With PBE, we obtain for Pb substituting for Sn in SnP (P-3m1) (1 in 18) a density of electronic states g(E) within roughly 0.4 eV on either side of the Fermi level of 0.211 states/eV per atom.